α-cristobalite SiO2(101) with 4.9 single silanols per nm², C atom (in a molecule with no bond to the surface; bonded to 3 H and Si; one of 3 alike) of intact adsorbed SiMe3(OH), coverage 0.61 per nm² | PBEsol ΔSCF on r2SCAN+rVV10 geometries (remark: not checked against measurements) | core-level C 1s binding-energy shift (relative to C bonded to 3 H and Si in gaseous SiMe3(OH)) 0.07 eV